Calculated properties

- gaseous Sn(CH2Ph)Cl3, name: (benzyl)trichlorotin: binary-encounter-Bethe (BEB) theory on Hartree-Fock orbitals with an ωB97M-V threshold (remark: not checked against measurements) total electron-impact ionization cross section at 10 eV 0.268 Å², total electron-impact ionization cross section at 12 eV 0.971 Å², total electron-impact ionization cross section at 15 eV 3.46 Å², total electron-impact ionization cross section at 20 eV 9.41 Å², total electron-impact ionization cross section at 30 eV 18.0 Å², total electron-impact ionization cross section at 50 eV 25.1 Å²
- gaseous GeHMeCl, name: chlorohydrido(methyl)germanium: binary-encounter-Bethe (BEB) theory on Hartree-Fock orbitals with an ωB97M-V threshold (remark: not checked against measurements) total electron-impact ionization cross section at 10 eV 0.227 Å², total electron-impact ionization cross section at 12 eV 0.538 Å², total electron-impact ionization cross section at 15 eV 1.70 Å², total electron-impact ionization cross section at 20 eV 4.11 Å², total electron-impact ionization cross section at 30 eV 7.33 Å², total electron-impact ionization cross section at 50 eV 9.67 Å²
- gaseous SiCl2(OSiH3), name: dichloro(siloxo)silicon: binary-encounter-Bethe (BEB) theory on Hartree-Fock orbitals with an ωB97M-V threshold (remark: not checked against measurements) total electron-impact ionization cross section at 10 eV 0.144 Å², total electron-impact ionization cross section at 12 eV 0.365 Å², total electron-impact ionization cross section at 15 eV 1.51 Å², total electron-impact ionization cross section at 20 eV 4.68 Å², total electron-impact ionization cross section at 30 eV 9.29 Å², total electron-impact ionization cross section at 50 eV 13.0 Å²
- gaseous Si(allyl)Cl3, name: (allyl)trichlorosilane: binary-encounter-Bethe (BEB) theory on Hartree-Fock orbitals with an ωB97M-V threshold (remark: not checked against measurements) total electron-impact ionization cross section at 10 eV 0.0396 Å², total electron-impact ionization cross section at 12 eV 0.352 Å², total electron-impact ionization cross section at 15 eV 1.81 Å², total electron-impact ionization cross section at 20 eV 6.00 Å², total electron-impact ionization cross section at 30 eV 12.1 Å², total electron-impact ionization cross section at 50 eV 17.3 Å²
- gaseous H2NCH2CH2NH2, name: ethylenediamine: binary-encounter-Bethe (BEB) theory on Hartree-Fock orbitals with an ωB97M-V threshold (remark: not checked against measurements) total electron-impact ionization cross section at 10 eV 0.116 Å², total electron-impact ionization cross section at 12 eV 0.500 Å², total electron-impact ionization cross section at 15 eV 1.34 Å², total electron-impact ionization cross section at 20 eV 3.35 Å², total electron-impact ionization cross section at 30 eV 6.66 Å², total electron-impact ionization cross section at 50 eV 9.62 Å²
- gaseous Zn(SMe)2, name: bis(methanethiolato)zinc: binary-encounter-Bethe (BEB) theory on Hartree-Fock orbitals with an ωB97M-V threshold (remark: not checked against measurements) total electron-impact ionization cross section at 10 eV 0.476 Å², total electron-impact ionization cross section at 12 eV 1.71 Å², total electron-impact ionization cross section at 15 eV 3.83 Å², total electron-impact ionization cross section at 20 eV 7.40 Å², total electron-impact ionization cross section at 30 eV 12.1 Å², total electron-impact ionization cross section at 50 eV 15.6 Å²
- gaseous IrCl3, name: iridium trichloride: binary-encounter-Bethe (BEB) theory on Hartree-Fock orbitals with an ωB97M-V threshold (remark: not checked against measurements; Hartree-Fock's electronic state may differ from DFT's) total electron-impact ionization cross section at 10 eV 0.00516 Å², total electron-impact ionization cross section at 12 eV 0.133 Å², total electron-impact ionization cross section at 15 eV 1.31 Å², total electron-impact ionization cross section at 20 eV 4.48 Å², total electron-impact ionization cross section at 30 eV 8.90 Å², total electron-impact ionization cross section at 50 eV 12.6 Å²
- gaseous P(iPr)Cl2, name: dichloro(isopropyl)phosphine: binary-encounter-Bethe (BEB) theory on Hartree-Fock orbitals with an ωB97M-V threshold (remark: not checked against measurements) total electron-impact ionization cross section at 10 eV 0.113 Å², total electron-impact ionization cross section at 12 eV 0.492 Å², total electron-impact ionization cross section at 15 eV 1.97 Å², total electron-impact ionization cross section at 20 eV 5.89 Å², total electron-impact ionization cross section at 30 eV 11.5 Å², total electron-impact ionization cross section at 50 eV 16.2 Å²
- gaseous FeI2(CO)3, name: tricarbonyldiiodoiron: binary-encounter-Bethe (BEB) theory on Hartree-Fock orbitals with an ωB97M-V threshold (remark: not checked against measurements; Hartree-Fock's electronic state may differ from DFT's; a ground state's spin is unsure) total electron-impact ionization cross section at 10 eV 0.613 Å², total electron-impact ionization cross section at 12 eV 2.58 Å², total electron-impact ionization cross section at 15 eV 5.56 Å², total electron-impact ionization cross section at 20 eV 9.31 Å², total electron-impact ionization cross section at 30 eV 15.0 Å², total electron-impact ionization cross section at 50 eV 19.4 Å²
- gaseous Si(allyl)Me3, name: (allyl)trimethylsilane: binary-encounter-Bethe (BEB) theory on Hartree-Fock orbitals with an ωB97M-V threshold (remark: not checked against measurements) total electron-impact ionization cross section at 10 eV 0.213 Å², total electron-impact ionization cross section at 12 eV 0.671 Å², total electron-impact ionization cross section at 15 eV 2.24 Å², total electron-impact ionization cross section at 20 eV 6.64 Å², total electron-impact ionization cross section at 30 eV 13.1 Å², total electron-impact ionization cross section at 50 eV 18.3 Å²
- gaseous Re(O)Me, name: methyloxorhenium: binary-encounter-Bethe (BEB) theory on Hartree-Fock orbitals with an ωB97M-V threshold (remark: not checked against measurements; Hartree-Fock's electronic state may differ from DFT's) total electron-impact ionization cross section at 10 eV 0.198 Å², total electron-impact ionization cross section at 12 eV 0.642 Å², total electron-impact ionization cross section at 15 eV 1.55 Å², total electron-impact ionization cross section at 20 eV 3.62 Å², total electron-impact ionization cross section at 30 eV 6.47 Å², total electron-impact ionization cross section at 50 eV 8.75 Å²
- gaseous Ta(CH2Ph)Cl4, name: (benzyl)tetrachlorotantalum: binary-encounter-Bethe (BEB) theory on Hartree-Fock orbitals with an ωB97M-V threshold (remark: not checked against measurements; Hartree-Fock's electronic state may differ from DFT's) total electron-impact ionization cross section at 10 eV 0.226 Å², total electron-impact ionization cross section at 12 eV 0.940 Å², total electron-impact ionization cross section at 15 eV 3.73 Å², total electron-impact ionization cross section at 20 eV 10.5 Å², total electron-impact ionization cross section at 30 eV 20.2 Å², total electron-impact ionization cross section at 50 eV 28.3 Å²
- gaseous B(OH), name: hydroxoboron: binary-encounter-Bethe (BEB) theory on Hartree-Fock orbitals with an ωB97M-V threshold (remark: not checked against measurements) total electron-impact ionization cross section at 10 eV 0.00348 Å², total electron-impact ionization cross section at 12 eV 0.310 Å², total electron-impact ionization cross section at 15 eV 0.735 Å², total electron-impact ionization cross section at 20 eV 1.42 Å², total electron-impact ionization cross section at 30 eV 2.50 Å², total electron-impact ionization cross section at 50 eV 3.39 Å²
- gaseous In(SH)3, name: tris(sulfanyl)indium: binary-encounter-Bethe (BEB) theory on Hartree-Fock orbitals with an ωB97M-V threshold (remark: not checked against measurements) total electron-impact ionization cross section at 10 eV 0.0560 Å², total electron-impact ionization cross section at 12 eV 1.11 Å², total electron-impact ionization cross section at 15 eV 3.39 Å², total electron-impact ionization cross section at 20 eV 7.25 Å², total electron-impact ionization cross section at 30 eV 11.7 Å², total electron-impact ionization cross section at 50 eV 15.0 Å²
- gaseous ReS2, name: rhenium disulfide: binary-encounter-Bethe (BEB) theory on Hartree-Fock orbitals with an ωB97M-V threshold (remark: not checked against measurements; Hartree-Fock's electronic state may differ from DFT's) total electron-impact ionization cross section at 10 eV 0.218 Å², total electron-impact ionization cross section at 12 eV 0.930 Å², total electron-impact ionization cross section at 15 eV 2.74 Å², total electron-impact ionization cross section at 20 eV 5.73 Å², total electron-impact ionization cross section at 30 eV 9.20 Å², total electron-impact ionization cross section at 50 eV 11.5 Å²
- gaseous GaHCl, name: chlorohydridogallium: binary-encounter-Bethe (BEB) theory on Hartree-Fock orbitals with an ωB97M-V threshold (remark: not checked against measurements) total electron-impact ionization cross section at 10 eV 0.165 Å², total electron-impact ionization cross section at 12 eV 0.400 Å², total electron-impact ionization cross section at 15 eV 1.37 Å², total electron-impact ionization cross section at 20 eV 3.09 Å², total electron-impact ionization cross section at 30 eV 5.13 Å², total electron-impact ionization cross section at 50 eV 6.60 Å²